DFT results

When cubic zinc selenide (biaxial ε∥ = -2%, (110) plane) is calculated with PBEsol, the strain energy Es is 7.225 meV per atom and the average of the two in-plane principal stresses (tension taken as positive) is -2.447 GPa. We ran PBEsol on half-Heusler ZrCoBi (+1% uniaxial deformation along [110]) and found that its strain energy Es is 0.969 meV per atom and its tension-positive uniaxial stress is 1.609 GPa.